Computed values

DFT (PBEsol) predicts that the (110) surface plane of V₂Ti [No. 139] (4.3 Å film) has a γ_surf of 2.34 J m-2.

DFT (r2SCAN) predicts that the (001) surface plane of Sn₄OF₆ [No. 19] (8.0 Å film) has a γ_surf of 0.18 J m-2.

MEAM (force field) predicts that the (101̄1) surface plane of Pt₃Fe [No. 194] (9.7 Å film) has a γ_surf of 2.35 J m-2.

r2SCAN+SOC gives the (101) surface plane of Sn₂GaZr₅ [No. 140] (12.2 Å film) (remark: doubtful: it includes the strain energy of another functional's geometry) a γ_surf of 1.66 J m-2.

r2SCAN+SOC predicts that the (110) surface plane of AuCa₂Sr [No. 99] (5.3 Å film) (remark: doubtful: it includes the strain energy of another functional's geometry) has a γ_surf of 0.52 J m-2.

hybrid DFT (HSE06) gives the (101) surface plane of GaZr₄Si [No. 124] (4.1 Å film) (remark: doubtful: it includes the strain energy of another functional's geometry) a γ_surf of 2.00 J m-2.

hybrid DFT (HSE06) gives the (100) surface of Mg3MnO4 [I4/mmm] (4.3 Å film) (remark: not the ground state) a γ_surf of 0.84 J m-2.

SevenNet-l3i5 (machine-learned potential) predicts that the (112̄0) surface plane of Co₂Rh₃Ru₃ [No. 166] (5.3 Å film) has a γ_surf of 2.64 J m-2.